Simulation summary

At the r2SCAN ΔSCF on r2SCAN+rVV10 geometries level, a C atom (in C6H16HfN2; bonded to 3 H and N; one of 2 alike) of the adsorbed product of the step O-H* + O-Hf(NEtMe)3* → (O)2Hf(NEtMe)2* + HNEtMe (earlier: Hf(NEtMe)4 binds at O-H and loses NEtMe as HNEtMe) on (-111)-oriented monoclinic ZrO2 after surface hydroxylation (4.5 × 10¹⁴ OH/cm² in bridging sites) (areal coverage of 0.75 per square nanometer) (remark: its lab check passed, but had no case like this; the product may have lower forms) shows a core-level C 1s binding energy (from the vacuum level of the adsorbate-free surface, calibrated to one measured line) of 289.99 eV.

At the optB88-vdW//rev-vdW-DF2 level, the reaction C2H4* → CH2CH* + H* on Al/Cu-terminated θ-CuAl2(101) (remark: not checked against measurements) shows a reaction energy (each species adsorbed separately) of 0.01 eV.

At the HISS + one-dimensional multiphonon theory with HSE06 coupling level, Au on Si's site next to N on Si's site in diamond cubic Si [Fd-3m] (net spin 2 μB at charge 0 and 1 μB at charge -1) (remark: the spin is unsure; from an extrapolated curve; other routes probably dominate; such values missed their lab check badly, and real capture can be far faster) shows a direct multiphonon capture cross-section at 300 K (hole capture at charge -1) of 2e-23 cm².

According to HSEsol, the Nb(Ga) defect in wurtzite GaN [#186] (lowest-energy structure taken separately for each charge) (remark: not checked against measurements) has a relaxation volume (charge 0) of 6.5 Å³, a slope of the formation energy with tensile biaxial strain in the (001) plane (charge 0) of -191 meV/% and a slope of the formation energy with tensile strain under uniaxial stress along [100] (charge 0) of -64 meV/%.

According to r2SCAN on HSE06 geometries, a nearest-neighbor N(O)–Cu(i) pair in monoclinic HfO2 (charge -1, spin 1/2, on the O site with 4 Hf at a mean 2.20 Å, about C1 symmetry, nucleus: Cu with 3 O at 1.97 to 2.24 Å, 1 N at 2.11 Å and 6 Hf at 2.63 to 2.82 Å, part of the defect and with the most spin) (remark: not checked against measurements; this charge is never the stable one) has a quadrupole coupling eQVzz/h of ⁶³Cu of -11.2 MHz.

At the GGA-PBEsol level, o-ZrO2 (Pca2₁, polar) with 1.56% of O sites vacant and uncompensated ((111) thin film, ε_biaxial = +2%, Zr32O63 supercell, coherent switching via Pbcm with oxygen passing through the cation layers) (remark: not checked against measurements) shows a switching barrier of 145.6 meV per formula unit, an energy of the reversed state relative to the start, with the dopants left in place of -0.1 meV per formula unit and a spontaneous polarization (half the charge switched along c) of 69.3 μC/cm².

At the r2SCAN+rVV10 level, the Ag(i) defect in α-As2Te3 shows a Bader charge of the Ag atom (defect charge +1) of 0.20 e.

According to rev-vdW-DF2//r2SCAN+rVV10, the removal of one surface atom as NH3(g) on restructured clean β-Si3N4(0001) after a surface hydrogen uptake of 12.0 atoms nm⁻² (cell area 1.50 nm²) (remark: not checked against measurements; a rebuilt layer, which a real surface needn't reach; an upper bound) has a removal energy (at the easiest site found, with any ligands taken from the surface) of 4.99 eV.

According to B3LYP-D4/C-PCM, the third saddle point along the reaction path for Ga–P bond rupture by H3PO4 in water-solvated Ga(OH)2(H2O)-PH2 (cluster model for GaP) (1 further explicit water, etchant at 1 mol/L, a path on which the metal first binds the new group; at this point: Ga-P breaks) has a Ga-P distance (bond to the leaving group) of 3.228 Å and a magnitude of the imaginary frequency of 59 cm-1.

According to HSE06, the Cr(Ga) defect in cubic ordered Ga0.75Al0.25P [#215] (ordered phase of the alloy) (remark: a charge may not be stable; this method missed its lab check) has a lowest stable charge of -2 e.

According to r²SCAN, Ce on Hf's site in HfZrO4 [Cmmm] has a distance from the Ce atom to its nearest neighbour, O (charge -1) of 2.27 Å and a displacement of the Ce atom from the lattice site (charge -1) of 0.00 Å.

According to PBEsol on HSE06 geometries, a nearest-neighbor Cu(Zn)–N(O) pair in wurtzite ZnO (charge -1, spin 1/2, about C3v symmetry, nucleus: Cu with 1 N at 1.87 Å and 3 O at 2.04 Å, part of the defect and with the most spin) (remark: transition-metal guests' couplings missed their lab check; much of the isotropic part may be the PAW potential's error; the orbital term is left out, and may be large) has an isotropic ⁶³Cu hyperfine coupling a of 104 MHz.